First-principles data

Crystal; Case; Functional; Remark; Initial-state Ga 1s binding-energy shift (relative to its element's mean in the defect-free film) [eV]; Initial-state Ga 1s binding-energy shift (relative to the same atom without the defect) [eV]
amorphous InGaZnO₄; "Ga atom (bonded to 4 O; 3.20 Å from the defect) at an O vacancy holding one H (charge +1; as H on metal; the missing O was bonded to 3 In; nearest metals In at 2.0 Å, In at 2.1 Å, In at 2.3 Å, Zn at 3.1 Å and In at 3.1 Å)"; DFT-r2SCAN; "not checked against measurements; a learned potential made the glass; without the cell's charged background, about 0.2 eV higher per unit of positive charge; with the core hole its sign may differ"; -0.04; -0.08